r²SCAN+rVV10 run on C5H12ClGaO (P21/c, monoclinic) finished: electrons per atom (filled shells, C 2p) = 3.2, band centre from the valence band top (filled shells, C 2p) = -3.52 eV, electrons per atom (filled shells, O 2p) = 4.7, band centre from the valence band top (filled shells, O 2p) = -3.11 eV, electrons per atom (filled shells, Cl 3p) = 5.5, band centre from the valence band top (filled shells, Cl 3p) = -1.27 eV
DFT (r2SCAN) run on Ni12La2P7 (P-6, hexagonal) finished: electrons per atom (filled shells, La 5d) = 2.6, electrons per atom (filled shells, La 4f) = 0.2, band centre from the Fermi level (filled shells, La 4f) = -2.50 eV, electrons per atom (filled shells, Ni 3d) = 8.9, band centre from the Fermi level (filled shells, Ni 3d) = -2.30 eV, electrons per atom (filled shells, P 3p) = 3.8
DFT (r2SCAN) run on K3LaBi2O6 (P-3m1) finished: electrons per atom (filled shells, K 3p) = 6.0, band centre from the valence band top (filled shells, K 3p) = -12.19 eV, electrons per atom (filled shells, La 5d) = 1.3, band centre from the valence band top (filled shells, La 5d) = -1.82 eV, electrons per atom (filled shells, La 4f) = 0.3, band centre from the valence band top (filled shells, La 4f) = -1.02 eV
DFT (r2SCAN) run on Sn2PdY3 (Pnma, orthorhombic) finished: electrons per atom (filled shells, Y 4d) = 1.9, band centre from the Fermi level (filled shells, Y 4d) = -2.03 eV, electrons per atom (filled shells, Pd 4d) = 9.3, band centre from the Fermi level (filled shells, Pd 4d) = -3.61 eV, electrons per atom (filled shells, Sn 5s) = 1.3, band centre from the Fermi level (filled shells, Sn 5s) = -7.68 eV